Calculated properties

Calculations on orthorhombic LuTaN3 in Pbam, no. 55 with DFT-r2SCAN yield a computed band gap of 1.4 eV. With DFT-r2SCAN, we obtain for tetragonal Li2CoZrO4 in I-4m2, no. 119 a density of 4.93 g/cm³, an energy above competing phases of 47 meV/atom and a cohesive energy of 5.60 eV/atom.